Calculated properties

## amorphous In-Ga-Zn oxide (In:Ga:Zn = 2:3:1), Ga atom (bonded to 4 O; 3.17 Å from the defect) at interstitial H (charge -1; as a hydroxyl; nearest metals Ga at 2.3 Å, In at 2.7 Å, In at 2.8 Å, In at 3.1 Å and Ga at 3.2 Å)
r²SCAN results
remark: such values missed their lab check; a learned potential made the glass; it may ionize in a larger cell; metals trap two of the electrons, and in HSE06 such forms are almost never as stable as charge +1
quadrupole coupling C_Q of ⁷¹Ga: -24.1 MHz
field-gradient asymmetry η: 0.29